{"formula": "InGaZnO₄ in a low-density amorphous state at 5.24 g/cm³", "case": "In atom (neighbours O at 2.03, 2.14 and 2.27 Å; H at 1.94 Å; nearest metal In at 2.99 Å; 1.79 Å from the defect) at an O vacancy holding one H (charge 0; as H on metal; the missing O was bonded to 2 In and 2 Zn; nearest metals In at 1.8 Å, In at 2.2 Å, Zn at 2.3 Å, Zn at 2.5 Å and Ga at 4.0 Å)", "xc": "r2SCAN meta-GGA", "remark": "not checked against measurements; a learned potential made the glass; this method's Ga and In couplings were 30 to 70% too small in two measured radicals; the isotropic part lacks core polarization; this form is never the stable one in HSE06", "Fermi contact term for ¹¹⁵In [MHz]": 963, "¹¹⁵In hyperfine coupling tensor principal component (smallest in magnitude) [MHz]": 932, "second-strongest principal hyperfine coupling to the indium-115 nucleus [MHz]": 943, "¹¹⁵In HFCC (largest-magnitude principal component) [MHz]": 1014}
{"formula": "amorphous oxide of In and Ga in the atomic ratio 2:1", "case": "In atom (neighbours O at 2.08, 2.17, 2.20 and 2.21 Å; nearest metal In at 3.11 Å; 1.81 Å from the defect) with the most spin in its sphere at an O vacancy (charge +1; the missing O was bonded to 2 In and 2 Ga; nearest metals In at 1.8 Å, Ga at 2.0 Å, In at 2.3 Å, Ga at 2.8 Å and Ga at 3.4 Å)", "xc": "LAK on r²SCAN geometries", "remark": "not checked against measurements; a learned potential made the glass; it may ionize in a larger cell; the isotropic part lacks core polarization; this form is never the stable one in HSE06", "Fermi contact term for ¹¹⁵In [MHz]": 2942, "¹¹⁵In hyperfine coupling tensor principal component (smallest in magnitude) [MHz]": 2866, "second-strongest principal hyperfine coupling to the indium-115 nucleus [MHz]": 2868, "¹¹⁵In HFCC (largest-magnitude principal component) [MHz]": 3092}
{"formula": "amorphous oxide of In and Zn in the atomic ratio 1:3", "case": "In atom (neighbours O at 2.09, 2.13, 2.14, 2.16 and 2.17 Å; nearest metal Zn at 3.05 Å; 5.27 Å from the defect) at an O vacancy (charge +1; the missing O was bonded to 2 In and 2 Zn; nearest metals In at 1.8 Å, Zn at 2.3 Å, In at 2.6 Å, Zn at 3.2 Å and Zn at 3.3 Å)", "xc": "r2SCAN meta-GGA", "remark": "not checked against measurements; a learned potential made the glass; it may ionize in a larger cell; this method's Ga and In couplings were 30 to 70% too small in two measured radicals; the isotropic part lacks core polarization; this form is never the stable one in HSE06", "Fermi contact term for ¹¹⁵In [MHz]": 74.5, "¹¹⁵In hyperfine coupling tensor principal component (smallest in magnitude) [MHz]": 72.5, "second-strongest principal hyperfine coupling to the indium-115 nucleus [MHz]": 72.9, "¹¹⁵In HFCC (largest-magnitude principal component) [MHz]": 78.2}
{"formula": "amorphous oxide of In and Ga in the atomic ratio 1:5", "case": "In atom (neighbours O at 2.10, 2.11, 2.17, 2.22, 2.24 and 2.39 Å; nearest metal Ga at 2.88 Å; 4.55 Å from the defect) at an O vacancy (charge +1; the missing O was bonded to 1 In and 2 Ga; nearest metals Ga at 2.1 Å, In at 2.1 Å, Ga at 2.6 Å, Ga at 2.9 Å and Ga at 3.4 Å)", "xc": "HSE06 on r²SCAN geometries", "remark": "not checked against measurements; a learned potential made the glass; it may ionize in a larger cell; this method's Ga and In couplings were 30 to 70% too small in two measured radicals; the isotropic part lacks core polarization; this form is never the stable one in HSE06", "Fermi contact term for ¹¹⁵In [MHz]": 172, "¹¹⁵In hyperfine coupling tensor principal component (smallest in magnitude) [MHz]": 172, "second-strongest principal hyperfine coupling to the indium-115 nucleus [MHz]": 172, "¹¹⁵In HFCC (largest-magnitude principal component) [MHz]": 174}
{"formula": "amorphous phase of In-Ga-Zn-O with 3:1:1 cation stoichiometry", "case": "In atom (neighbours O at 2.02, 2.05, 2.09 and 2.14 Å; nearest metal In at 3.14 Å; 2.15 Å from the defect) at an O vacancy (charge +1; the missing O was bonded to 4 In; nearest metals In at 2.2 Å, In at 2.2 Å, In at 2.3 Å, In at 2.3 Å and Ga at 3.8 Å)", "xc": "r2SCAN meta-GGA", "remark": "not checked against measurements; a learned potential made the glass; it may ionize in a larger cell; this method's Ga and In couplings were 30 to 70% too small in two measured radicals; the isotropic part lacks core polarization; this form is never the stable one in HSE06", "Fermi contact term for ¹¹⁵In [MHz]": 107, "¹¹⁵In hyperfine coupling tensor principal component (smallest in magnitude) [MHz]": 101, "second-strongest principal hyperfine coupling to the indium-115 nucleus [MHz]": 101, "¹¹⁵In HFCC (largest-magnitude principal component) [MHz]": 118}
{"formula": "amorphous phase of In-Ga-Zn-O with 5:1:6 cation stoichiometry", "case": "In atom (neighbours O at 2.04, 2.05, 2.07 and 2.17 Å; nearest metal Zn at 2.92 Å; 2.27 Å from the defect) at an O vacancy (charge +1; the missing O was bonded to 1 In and 2 Zn; nearest metals Zn at 1.9 Å, Zn at 1.9 Å, In at 2.3 Å, Zn at 2.8 Å and Zn at 3.1 Å)", "xc": "HSE06 on r²SCAN geometries", "remark": "not checked against measurements; a learned potential made the glass; it may ionize in a larger cell; this method's Ga and In couplings were 30 to 70% too small in two measured radicals; the isotropic part lacks core polarization; this form is never the stable one in HSE06", "Fermi contact term for ¹¹⁵In [MHz]": 219, "¹¹⁵In hyperfine coupling tensor principal component (smallest in magnitude) [MHz]": 205, "second-strongest principal hyperfine coupling to the indium-115 nucleus [MHz]": 207, "¹¹⁵In HFCC (largest-magnitude principal component) [MHz]": 245}
{"formula": "amorphous phase of In-Ga-Zn-O with 2:3:1 cation stoichiometry", "case": "In atom (neighbours O at 2.10, 2.17, 2.23 and 2.36 Å; H at 1.80 Å; nearest metal Ga at 3.17 Å; 1.8 Å from the defect) at an O vacancy holding one H (charge 0; as H on metal; the missing O was bonded to 1 In, 1 Ga and 1 Zn; nearest metals In at 1.9 Å, Zn at 2.1 Å, Ga at 2.3 Å, In at 3.3 Å and In at 3.4 Å)", "xc": "HSE06 on r²SCAN geometries", "remark": "not checked against measurements; a learned potential made the glass; it may ionize in a larger cell; this method's Ga and In couplings were 30 to 70% too small in two measured radicals; the isotropic part lacks core polarization; this form is never the stable one in HSE06", "Fermi contact term for ¹¹⁵In [MHz]": -343, "¹¹⁵In hyperfine coupling tensor principal component (smallest in magnitude) [MHz]": -314, "second-strongest principal hyperfine coupling to the indium-115 nucleus [MHz]": -356, "¹¹⁵In HFCC (largest-magnitude principal component) [MHz]": -361}
{"formula": "amorphous oxide of In and Zn in the atomic ratio 5:1", "case": "In atom (neighbours O at 2.07, 2.10, 2.20, 2.22 and 2.23 Å; H at 2.11 Å; nearest metal Zn at 2.96 Å; 2.07 Å from the defect) at an O vacancy holding two H (charge +1; as two H on metals; the missing O was bonded to 3 In; nearest metals In at 2.1 Å, In at 2.1 Å, In at 2.2 Å, Zn at 3.3 Å and Zn at 3.4 Å)", "xc": "HSE06 on r²SCAN geometries", "remark": "a learned potential made the glass; the structure isn't a minimum in HSE06; this method's Ga and In couplings were 30 to 70% too small in two measured radicals; the isotropic part lacks core polarization; this form is never the stable one in HSE06", "Fermi contact term for ¹¹⁵In [MHz]": -41.2, "¹¹⁵In hyperfine coupling tensor principal component (smallest in magnitude) [MHz]": -39.2, "second-strongest principal hyperfine coupling to the indium-115 nucleus [MHz]": -40.9, "¹¹⁵In HFCC (largest-magnitude principal component) [MHz]": -43.4}
{"formula": "amorphous phase of In-Ga-Zn-O with 2:1:2 cation stoichiometry", "case": "In atom (neighbours O at 2.08, 2.09, 2.11, 2.28 and 2.34 Å; nearest metal Zn at 3.04 Å; 4.16 Å from the defect) at an O vacancy (charge +1; the missing O was bonded to 1 In and 3 Zn; nearest metals Zn at 1.5 Å, Zn at 2.1 Å, In at 2.5 Å, Zn at 3.5 Å and Ga at 3.6 Å)", "xc": "HSE06 on r²SCAN geometries", "remark": "not checked against measurements; a learned potential made the glass; it may ionize in a larger cell; this method's Ga and In couplings were 30 to 70% too small in two measured radicals; the isotropic part lacks core polarization; this form is never the stable one in HSE06", "Fermi contact term for ¹¹⁵In [MHz]": 82.8, "¹¹⁵In hyperfine coupling tensor principal component (smallest in magnitude) [MHz]": 81.6, "second-strongest principal hyperfine coupling to the indium-115 nucleus [MHz]": 82.4, "¹¹⁵In HFCC (largest-magnitude principal component) [MHz]": 84.3}
{"formula": "amorphous phase of In-Ga-Zn-O with 1:3:2 cation stoichiometry", "case": "In atom (neighbours O at 2.06, 2.09, 2.22, 2.36 and 2.42 Å; nearest metal Zn at 2.93 Å; 2.07 Å from the defect) with the most spin in its sphere at an O vacancy (charge +1; the missing O was bonded to 2 In, 1 Ga and 1 Zn; nearest metals In at 2.1 Å, Zn at 2.2 Å, In at 2.4 Å, Ga at 3.0 Å and Zn at 3.1 Å)", "xc": "r2SCAN meta-GGA", "remark": "not checked against measurements; a learned potential made the glass; this method's Ga and In couplings were 30 to 70% too small in two measured radicals; the isotropic part lacks core polarization; this form is never the stable one in HSE06", "Fermi contact term for ¹¹⁵In [MHz]": 2425, "¹¹⁵In hyperfine coupling tensor principal component (smallest in magnitude) [MHz]": 2370, "second-strongest principal hyperfine coupling to the indium-115 nucleus [MHz]": 2375, "¹¹⁵In HFCC (largest-magnitude principal component) [MHz]": 2530}
{"formula": "amorphous phase of In-Ga-Zn-O with 1:1:4 cation stoichiometry", "case": "In atom (neighbours O at 2.07, 2.10, 2.10, 2.24 and 2.33 Å; nearest metal Zn at 3.06 Å; 4.61 Å from the defect) at an O vacancy (charge +1; the missing O was bonded to 2 Ga and 1 Zn; nearest metals Ga at 1.6 Å, Zn at 1.8 Å, Ga at 2.0 Å, Ga at 3.3 Å and Ga at 3.4 Å)", "xc": "r2SCAN meta-GGA", "remark": "not checked against measurements; a learned potential made the glass; it may ionize in a larger cell; this method's Ga and In couplings were 30 to 70% too small in two measured radicals; the isotropic part lacks core polarization; this form is never the stable one in HSE06", "Fermi contact term for ¹¹⁵In [MHz]": 354, "¹¹⁵In hyperfine coupling tensor principal component (smallest in magnitude) [MHz]": 349, "second-strongest principal hyperfine coupling to the indium-115 nucleus [MHz]": 349, "¹¹⁵In HFCC (largest-magnitude principal component) [MHz]": 363}
{"formula": "amorphous In-Ga-Zn oxide (In:Ga:Zn = 2:1:3)", "case": "In atom (neighbours O at 2.08, 2.14, 2.19, 2.21, 2.31 and 2.41 Å; nearest metal Zn at 2.99 Å; 4.99 Å from the defect) at an O vacancy (charge +1; the missing O was bonded to 2 In, 1 Ga and 1 Zn; nearest metals In at 1.9 Å, Zn at 2.2 Å, Ga at 2.3 Å, In at 2.8 Å and Zn at 3.7 Å)", "xc": "r2SCAN meta-GGA", "remark": "not checked against measurements; a learned potential made the glass; this method's Ga and In couplings were 30 to 70% too small in two measured radicals; the isotropic part lacks core polarization; this form is never the stable one in HSE06", "Fermi contact term for ¹¹⁵In [MHz]": 147, "¹¹⁵In hyperfine coupling tensor principal component (smallest in magnitude) [MHz]": 143, "second-strongest principal hyperfine coupling to the indium-115 nucleus [MHz]": 144, "¹¹⁵In HFCC (largest-magnitude principal component) [MHz]": 154}
{"formula": "amorphous phase of In-Ga-Zn-O with 2:1:1 cation stoichiometry", "case": "In atom (neighbours O at 2.06, 2.15, 2.20, 2.22 and 2.52 Å; nearest metal Ga at 3.04 Å; 1.91 Å from the defect) with the most spin in its sphere at an O vacancy (charge +1; the missing O was bonded to 3 In and 1 Ga; nearest metals In at 1.9 Å, Ga at 2.2 Å, In at 2.7 Å, In at 3.4 Å and In at 3.6 Å)", "xc": "r2SCAN meta-GGA", "remark": "not checked against measurements; a learned potential made the glass; this method's Ga and In couplings were 30 to 70% too small in two measured radicals; the isotropic part lacks core polarization; this form is never the stable one in HSE06", "Fermi contact term for ¹¹⁵In [MHz]": 1977, "¹¹⁵In hyperfine coupling tensor principal component (smallest in magnitude) [MHz]": 1911, "second-strongest principal hyperfine coupling to the indium-115 nucleus [MHz]": 1918, "¹¹⁵In HFCC (largest-magnitude principal component) [MHz]": 2103}
{"formula": "amorphous phase of In-Ga-Zn-O with 1:1:2 cation stoichiometry", "case": "In atom (neighbours O at 2.07, 2.09, 2.10 and 2.18 Å; nearest metal Zn at 3.00 Å; 2.02 Å from the defect) at an O vacancy (charge +1; the missing O was bonded to 1 In, 1 Ga and 1 Zn; nearest metals Ga at 1.6 Å, In at 2.0 Å, Zn at 2.4 Å, Zn at 3.2 Å and Zn at 3.3 Å)", "xc": "LAK on r²SCAN geometries", "remark": "not checked against measurements; a learned potential made the glass; the isotropic part lacks core polarization; this form is never the stable one in HSE06", "Fermi contact term for ¹¹⁵In [MHz]": 570, "¹¹⁵In hyperfine coupling tensor principal component (smallest in magnitude) [MHz]": 538, "second-strongest principal hyperfine coupling to the indium-115 nucleus [MHz]": 543, "¹¹⁵In HFCC (largest-magnitude principal component) [MHz]": 628}
{"formula": "amorphous phase of In-Ga-Zn-O with 5:1:3 cation stoichiometry", "case": "In atom (neighbours O at 2.06, 2.13 and 2.17 Å; nearest metal Zn at 2.71 Å; 2.14 Å from the defect) with the most spin in its sphere at an O vacancy holding one H (charge 0; as H on metal; the missing O was bonded to 2 In, 1 Ga and 1 Zn; nearest metals Ga at 2.0 Å, In at 2.1 Å, In at 2.2 Å, Zn at 2.4 Å and In at 3.4 Å)", "xc": "r2SCAN meta-GGA", "remark": "not checked against measurements; a learned potential made the glass; this method's Ga and In couplings were 30 to 70% too small in two measured radicals; the isotropic part lacks core polarization; this form is never the stable one in HSE06", "Fermi contact term for ¹¹⁵In [MHz]": 5178, "¹¹⁵In hyperfine coupling tensor principal component (smallest in magnitude) [MHz]": 5076, "second-strongest principal hyperfine coupling to the indium-115 nucleus [MHz]": 5078, "¹¹⁵In HFCC (largest-magnitude principal component) [MHz]": 5380}
{"formula": "amorphous phase of In-Ga-Zn-O with 4:1:1 cation stoichiometry", "case": "In atom (neighbours O at 2.14, 2.14, 2.16, 2.22 and 2.25 Å; nearest metal In at 3.16 Å; 7.15 Å from the defect) at an O vacancy holding one H (charge 0; as H on metal; the missing O was bonded to 3 In and 1 Zn; nearest metals Zn at 1.6 Å, In at 2.1 Å, In at 2.2 Å, In at 3.6 Å and In at 3.6 Å)", "xc": "LAK on r²SCAN geometries", "remark": "not checked against measurements; a learned potential made the glass; the isotropic part lacks core polarization; this form is never the stable one in HSE06", "Fermi contact term for ¹¹⁵In [MHz]": 34.4, "¹¹⁵In hyperfine coupling tensor principal component (smallest in magnitude) [MHz]": 32.8, "second-strongest principal hyperfine coupling to the indium-115 nucleus [MHz]": 33.2, "¹¹⁵In HFCC (largest-magnitude principal component) [MHz]": 37.3}